| Formula | Case | Functional | Remark | Result |
|---|---|---|---|---|
| Cl-adsorbed diamond(100) (θ = 2.0 Cl/nm², clean starting surface: 2×1, symmetric dimers) | reaction 1/2 Cl2(g) → Cl(surface), periodic surface cell, 1.01 nm² in area | r2SCAN+rVV10 | this method missed its lab check on metals; r2SCAN+rVV10's magnetism here may be an artefact | cumulative average reaction energy up to this coverage, starting from zero -2.27 eV |
| Ge(100)-(2×1):H (one H per dimer atom) with 6.3 O per nm² adsorbed | reaction O(g) → O(surface), periodic surface cell, 1.28 nm² in area | RPBE//r2SCAN+rVV10 | r2SCAN+rVV10 missed its lab check on metals; a rebuilt layer, which a real surface needn't reach | cumulative average reaction energy up to this coverage, starting from zero -5.22 eV |
| 3.7 I/nm² adsorbed on the initially bare 4H-SiC (112̄0) surface | reaction I(g) → I(surface), periodic surface cell, 1.07 nm² in area | r2SCAN+rVV10 | this method missed its lab check on metals | cumulative average reaction energy up to this coverage, starting from zero -2.62 eV |
| gold (111) surface, bare before adsorption, with 3.4 × 10¹⁴ O atoms/cm² adsorbed | reaction H2O(g) → O(surface) + H2(g), periodic surface cell, 0.87 nm² in area | r2SCAN+rVV10 | this method missed its lab check; a rebuilt layer, which a real surface needn't reach | cumulative average reaction energy up to this coverage, starting from zero 2.35 eV |
| initially bare Rh(111), after adsorbing 5.4 S per nm² | reaction S(g) → S(surface), 0.75 nm² cell | r2SCAN+rVV10 | this method missed its lab check; r2SCAN+rVV10's magnetism here may be an artefact | cumulative average reaction energy up to this coverage, starting from zero -5.67 eV |
| Cl-covered In₀.₅Ga₀.₅As(110) at a coverage of 2.7 Cl atoms/nm², starting from the clean surface | reaction 1/2 Cl2(g) → Cl(surface), periodic surface cell, 1.46 nm² in area | HSE06//r2SCAN+rVV10 | r2SCAN+rVV10 missed its lab check on metals; a rebuilt layer, which a real surface needn't reach; the alloy is an ordered stand-in | cumulative average reaction energy up to this coverage, starting from zero -1.80 eV; average reaction energy from 1.4 per nm² to this coverage -2.07 eV |
| initially bare amorphous Al2O3, after replacing 0.9 O per nm² by S | reaction O(surface) + H2S(g) → S(surface) + H2O(g), 1.11 nm² cell | r2SCAN+rVV10 | not checked against measurements; one patch of a glass that a learned potential made | cumulative average reaction energy up to this coverage, starting from zero 0.18 eV |
| GaN (0001) face bearing NH₃ on one in four first-layer Ga atoms and NH₂ on all the others, once it has adsorbed 1.9 HF/nm² | reaction HF(g) → HF(surface, split or whole), periodic surface cell, 1.05 nm² in area | r2SCAN+rVV10 | not checked against measurements; the polar slab has an unscreened field | cumulative average reaction energy up to this coverage, starting from zero -1.53 eV; average reaction energy from 1.0 per nm² to this coverage -1.43 eV |
| rearranged form of fluorinated hexagonal La2O3(0001), with F, after replacing 2.5 O per nm² by 2 F each | reaction O(surface) + 2 HF(g) → 2 F(surface) + H2O(g), 1.20 nm² cell | HSE06//r2SCAN+rVV10 | not checked against measurements; a rebuilt layer, which a real surface needn't reach | cumulative average reaction energy up to this coverage, starting from zero -2.03 eV; average reaction energy from 1.7 per nm² to this coverage -2.34 eV |
| F-substituted OH/Si(111) (one OH atop each outermost Si, 2.6 OH per nm² replaced) | reaction OH(surface) + 1/2 F2(g) → F(surface) + 1/2 O2(g) + 1/2 H2(g), periodic surface cell, 1.15 nm² in area | r2SCAN+rVV10 | this method missed its lab check on metals | cumulative average reaction energy up to this coverage, starting from zero -0.66 eV |
| hydroxylated m-ZrO₂(001) (7.5 bridging OH/nm²) after adsorption of 3.7 HF/nm² | reaction HF(g) → HF(surface, split or whole), periodic surface cell, 1.07 nm² in area | RPBE//r2SCAN+rVV10 | not checked against measurements | cumulative average reaction energy up to this coverage, starting from zero -0.80 eV; average reaction energy from 1.9 per nm² to this coverage -0.76 eV |
| silver (100) surface, bare before adsorption, with 3.0 × 10¹⁴ O atoms/cm² adsorbed | reaction 1/2 O2(g) → O(surface), periodic surface cell, 1.33 nm² in area | rev-vdW-DF2//r2SCAN+rVV10 | r2SCAN+rVV10 missed its lab check | cumulative average reaction energy up to this coverage, starting from zero -0.82 eV; average reaction energy from 0.8 per nm² to this coverage -0.83 eV |
| (111) surface of CoSi₂, terminated by a Si-Co-Si trilayer and initially bare, after adsorbing 24.6 O per square nanometre | reaction O(g) → O(surface), periodic surface cell, 1.10 nm² in area | rev-vdW-DF2//r2SCAN+rVV10 | not checked against measurements; a rebuilt layer, which a real surface needn't reach; the slab may be too thin | cumulative average reaction energy up to this coverage, starting from zero -7.04 eV |
| initially clean rutile GeO₂(110) with 0.9 adsorbed HF molecules per nm² | reaction HF(g) → HF(surface, split or whole), periodic surface cell, 1.07 nm² in area | RPBE//r2SCAN+rVV10 | not checked against measurements; sensitive to the slab's thickness | cumulative average reaction energy up to this coverage, starting from zero -1.09 eV |
| palladium (111) surface, bare before adsorption, with 1.3 × 10¹⁴ O atoms/cm² adsorbed | reaction H2O(g) → O(surface) + H2(g), periodic surface cell, 0.79 nm² in area | RPBE//r2SCAN+rVV10 | r2SCAN+rVV10 missed its lab check; its electronic state is in doubt; r2SCAN+rVV10's magnetism here may be an artefact | cumulative average reaction energy up to this coverage, starting from zero 1.52 eV |
| rearranged F-containing amorphous HfO₂ after replacement of 2.5 O/nm² with 2 F each | reaction O(surface) + 2 HF(g) → 2 F(surface) + H2O(g), periodic surface cell, 1.20 nm² in area | RPBE//r2SCAN+rVV10 | not checked against measurements; a rebuilt layer, which a real surface needn't reach; one patch of a glass that a learned potential made; the slab may be too thin | average reaction energy from 1.7 per nm² to this coverage -1.17 eV |
| initially bare Nb(110), after adsorbing 4.3 I per nm² | reaction I(g) → I(surface), 0.92 nm² cell | rev-vdW-DF2//r2SCAN+rVV10 | r2SCAN+rVV10 missed its lab check | cumulative average reaction energy up to this coverage, starting from zero -3.99 eV |
| restructured, hydroxylated tetragonal-phase SrTiO₃(001) slab, SrO-terminated, with OH bridging pairs of Sr and lattice OH, with 5.0 HCl per square nanometre adsorbed | reaction HCl(g) → HCl(surface, split or whole), periodic surface cell, 1.21 nm² in area | HSE06//r2SCAN+rVV10 | not checked against measurements; a rebuilt layer, which a real surface needn't reach | cumulative average reaction energy up to this coverage, starting from zero -1.60 eV; average reaction energy from 3.3 per nm² to this coverage -1.39 eV |
| AlN(101̄0) with 1.1 × 10¹⁴ NH₂ cm⁻² replaced by Br, starting from one NH₂ per top Al and one H per top N | reaction NH2(surface) + 1/2 Br2(g) → Br(surface) + 1/2 N2(g) + H2(g), periodic surface cell, 0.93 nm² in area | HSE06//r2SCAN+rVV10 | not checked against measurements | cumulative average reaction energy up to this coverage, starting from zero -0.39 eV |
| 7.0 S-for-O substitutions per nm² on initially bare anatase TiO₂(001) | reaction O(surface) + H2S(g) → S(surface) + H2O(g), periodic surface cell, 1.28 nm² in area | HSE06//r2SCAN+rVV10 | not checked against measurements; the starting surface has a lower form | average reaction energy from 5.5 per nm² to this coverage 0.39 eV |
| initially bare ZrN(100), after adsorbing 19.1 S per nm² | reaction H2S(g) → S(surface) + H2(g), 0.84 nm² cell | rev-vdW-DF2//r2SCAN+rVV10 | not checked against measurements; a rebuilt layer, which a real surface needn't reach; the slab may be too thin | cumulative average reaction energy up to this coverage, starting from zero -0.49 eV |
| Br-covered InP(110) at a coverage of 10.9 Br atoms/nm², starting from the clean surface | reaction 1/2 Br2(g) → Br(surface), periodic surface cell, 1.47 nm² in area | HSE06//r2SCAN+rVV10 | r2SCAN+rVV10 missed its lab check on metals; a rebuilt layer, which a real surface needn't reach | cumulative average reaction energy up to this coverage, starting from zero -1.19 eV; average reaction energy from 8.2 per nm² to this coverage -0.97 eV |
| initially bare rutile SnO2(110), after replacing 4.7 O per nm² by 2 F each | reaction O(surface) + 2 HF(g) → 2 F(surface) + H2O(g), 1.29 nm² cell | RPBE//r2SCAN+rVV10 | not checked against measurements; sensitive to the slab's thickness | cumulative average reaction energy up to this coverage, starting from zero -1.17 eV; average reaction energy from 3.1 per nm² to this coverage -0.83 eV |
| Br-covered GaAs(110) at a coverage of 8.9 Br atoms/nm², starting from the clean surface | reaction Br(g) → Br(surface), periodic surface cell, 1.35 nm² in area | HSE06//r2SCAN+rVV10 | r2SCAN+rVV10 missed its lab check on metals; a rebuilt layer, which a real surface needn't reach | cumulative average reaction energy up to this coverage, starting from zero -2.44 eV |